Simulation summary

We ran DFT-HSE06 on Y4As2Se3 (P-3m1) and found that its calculated band gap is 1.12 eV.

We ran HSEsol on BeZrN2 (P3m1) and found that its calculated band gap is 3.00 eV.

We ran DFT-HSE06 on CsBa₃(CN₂)(N₃)F₄ (P4̄2₁m) and found that its calculated band gap is 4.08 eV.

We ran DFT-HSE06 on In₃Ga₈CmF₃₆ (P321) and found that its calculated band gap is 5.17 eV.